First-principles data

When a free-standing (100) slab of polar orthorhombic (Pca21) Hf0.5Zr0.5O2 with 6 cation layers (polarization on c, alternating Hf and Zr layers, (1×2) cell, bare surfaces, 2 Sm-for-Hf substitution and 1 O vacancy per 51 Å² cell, dopants in the middle layers) is calculated with r²SCAN+rVV10 (remark: not checked against measurements; the doped film is only metastable; includes a rearrangement of a face; its sign can depend on which middle layer the dopants took), the ΔE_vac(doped) − ΔE_vac(undoped), both taken as the originally higher-E_vac face minus the originally lower one is -0.46 eV.

When a free-standing (001) slab of polar orthorhombic (Pca21) Hf0.5Zr0.5O2 with 6 cation layers (polar axis c, Hf and Zr in alternating planes, 1×2 cell, with 2 OH⁻ on the positive face and 2 H⁺ on the negative face, doped with 1 Be for Hf and 1 O vacancy per 53 Å² cell, dopants in the middle layers) is calculated with PBEsol on r²SCAN+rVV10 geometries (remark: not checked against measurements; the doped film is only metastable; includes a rearrangement of a face; sensitive to the arrangement of H; its sign can depend on which middle layer the dopants took), the ΔE_vac(doped) − ΔE_vac(undoped) with ΔE_vac taken as positive minus negative polar face is 0.67 eV.

We ran r²SCAN on r²SCAN+rVV10 geometries on an isolated slab with 6 metal-atom layers built from bulk P42/nmc Hf0.5Zr0.5O2 in the (101) orientation (indexed on a 3.6 × 3.6 × 5.2 Å cell, Hf and Zr in alternate planes, with 2 H2O taken up on each face, doped with 1 Sr for Hf and 1 O vacancy per 45 Å² cell, dopants in the outermost cation layer at the face with the higher vacuum level before doping) (remark: not checked against measurements; sensitive to the arrangement of H) and found that its ΔE_vac(doped) − ΔE_vac(undoped), both taken as the originally higher-E_vac face minus the originally lower one is -1.69 eV.

When a free-standing (001) slab of polar orthorhombic (Pca21) Hf0.5Zr0.5O2 with 6 cation layers (polar axis c, Hf and Zr in alternating planes, 1×2 cell, with 2 OH⁻ on the positive face and 2 H⁺ on the negative face, doped with 2 In for Hf and 1 O vacancy per 53 Å² cell, dopants in the middle layers) is calculated with r²SCAN on r²SCAN+rVV10 geometries (remark: not checked against measurements; includes a rearrangement of a face; sensitive to the arrangement of H; its sign can depend on which middle layer the dopants took), the ΔE_vac(doped) − ΔE_vac(undoped) with ΔE_vac taken as positive minus negative polar face is -1.26 eV.

We ran r²SCAN+rVV10 on a free-standing (101) film of 6 cation layers cut from tetragonal (P42/nmc) ZrO2 (indexed on a 3.6 × 3.6 × 5.2 Å cell, with 2 H2O taken up on each face, doped with 1 Ge for Zr per 45 Å² cell, dopants in the second cation layer) (remark: not checked against measurements; sensitive to the arrangement of H) and found that its change in E_vac(dopant side) − E_vac(far side) due to doping is 0.25 eV.

We ran r²SCAN on r²SCAN+rVV10 geometries on a free-standing (-111) film of 6 cation layers cut from monoclinic (P21/c) ZrO2 (with 2 H2O taken up on each face, doped with 1 Sr for Zr and 1 O vacancy per 44 Å² cell, dopants in the second cation layer) (remark: not checked against measurements; sensitive to the arrangement of H) and found that its change in E_vac(dopant side) − E_vac(far side) due to doping is -0.62 eV.

When a free-standing (101) film of 6 cation layers cut from tetragonal (P42/nmc) ZrO2 (indexed on a 3.6 × 3.6 × 5.2 Å cell, with 2 H2O taken up on each face, doped with 2 La for Zr and 1 O vacancy per 45 Å² cell, dopants in the second cation layer) is calculated with PBEsol on r²SCAN+rVV10 geometries (remark: not checked against measurements; includes a lasting rearrangement of the host; sensitive to the arrangement of H), the change in E_vac(dopant side) − E_vac(far side) due to doping is -0.61 eV.

When a free-standing (111) slab of polar orthorhombic (Pca21) ZrO2 with 6 cation layers (polar axis c, with 1 × (OH⁻ added on the positive face and H⁺ added on the negative face), doped with 1 Si for Zr per 46 Å² cell, dopants in the middle layers) is calculated with r²SCAN+rVV10 (remark: not checked against measurements; sensitive to the arrangement of H; its sign can depend on which middle layer the dopants took), the ΔE_vac(doped) − ΔE_vac(undoped) with ΔE_vac taken as positive minus negative polar face is 0.33 eV.

When a free-standing (001) slab of polar orthorhombic (Pca21) Hf0.5Zr0.5O2 with 6 cation layers (polarization along c, alternating Hf and Zr planes, 1×2 surface cell, 2 × (OH⁻ on +P, H⁺ on −P), 2 Sc on Hf sites and 1 O vacancy per 53 Å² cell, dopants in the surface cation layer on the +P side) is calculated with PBEsol on r²SCAN+rVV10 geometries (remark: not checked against measurements; includes a lasting rearrangement of the host; sensitive to the arrangement of H), the ΔE_vac(doped) − ΔE_vac(undoped) with ΔE_vac taken as positive minus negative polar face is 0.29 eV.

We ran LDA on r²SCAN+rVV10 geometries on an isolated slab with 6 metal-atom layers built from bulk P42/nmc HfO2 in the (101) orientation (indexed on a 3.6 × 3.6 × 5.2 Å cell, with 2 H2O taken up on each face, doped with 1 Al for Hf and 1 interstitial H per 45 Å² cell, dopants in the second cation layer at the face with the lower vacuum level before doping) (remark: not checked against measurements; the doped film is only metastable; sensitive to the arrangement of H) and found that its ΔE_vac(doped) − ΔE_vac(undoped), both taken as the originally higher-E_vac face minus the originally lower one is -0.15 eV.

When a free-standing (111) slab of polar orthorhombic (Pca21) ZrO2 with 6 cation layers (P along c, 1 × (+OH⁻ positive face, +H⁺ negative face), 2 Y-for-Zr substitution and 1 V_O per 46 Å² surface cell, dopants in the inner middle layers) is calculated with LDA on r²SCAN+rVV10 geometries (remark: not checked against measurements; sensitive to the arrangement of H; its sign can depend on which middle layer the dopants took), the ΔE_vac(doped) − ΔE_vac(undoped) with ΔE_vac taken as positive minus negative polar face is 0.57 eV.

We ran LDA on r²SCAN+rVV10 geometries on a free-standing (-111) film of 6 cation layers cut from monoclinic (P21/c) HfO2 (with 2 H2O taken up on each face, doped with 2 Y for Hf and 1 O vacancy per 44 Å² cell, dopants in the second cation layer) (remark: not checked against measurements; sensitive to the arrangement of H) and found that its change in E_vac(dopant side) − E_vac(far side) due to doping is -0.08 eV.

We ran PBEsol on r²SCAN+rVV10 geometries on a free-standing (001) slab of polar orthorhombic (Pca21) Hf0.5Zr0.5O2 with 6 cation layers (P along c, Hf/Zr alternating planes, 1×2, +P face capped with 2 OH⁻ and −P face with 2 H⁺, 1×Zn_Hf and 1×V_O per 53 Å² cell, dopants in the topmost cation layer at the H⁺-capped −P face) (remark: not checked against measurements; includes a lasting rearrangement of the host; sensitive to the arrangement of H) and found that its ΔE_vac(doped) − ΔE_vac(undoped) with ΔE_vac taken as positive minus negative polar face is -0.86 eV.

We ran LDA on r²SCAN+rVV10 geometries on a free-standing (001) slab of polar orthorhombic (Pca21) ZrO2 with 6 cation layers (c-axis polarization, 1×2 cell (53 Å²) containing 1 O vacancy and 2 Sc in place of Zr, the dopants in the outermost cation plane on the P− side, with 2 OH⁻ adsorbed on P+ and 2 H⁺ on P−) (remark: not checked against measurements; sensitive to the arrangement of H) and found that its ΔE_vac(doped) − ΔE_vac(undoped) with ΔE_vac taken as positive minus negative polar face is 0.02 eV.

We ran PBEsol on r²SCAN+rVV10 geometries on an isolated slab with 6 metal-atom layers built from bulk P42/nmc Hf0.5Zr0.5O2 in the (101) orientation (indexed on a 3.6 × 3.6 × 5.2 Å cell, Hf and Zr in alternate planes, with 2 H2O taken up on each face, doped with 1 Si for Hf per 45 Å² cell, dopants in the second cation layer at the face with the higher vacuum level before doping) (remark: not checked against measurements; sensitive to the arrangement of H) and found that its ΔE_vac(doped) − ΔE_vac(undoped), both taken as the originally higher-E_vac face minus the originally lower one is 0.00 eV.

We ran PBEsol on r²SCAN+rVV10 geometries on a free-standing (111) slab of polar orthorhombic (Pca21) ZrO2 with 6 cation layers (polar axis c, with 1 × (OH⁻ added on the positive face and H⁺ added on the negative face), doped with 1 Ti for Zr per 46 Å² cell, dopants in the middle layers) (remark: not checked against measurements; sensitive to the arrangement of H; its sign can depend on which middle layer the dopants took) and found that its ΔE_vac(doped) − ΔE_vac(undoped) with ΔE_vac taken as positive minus negative polar face is 0.00 eV.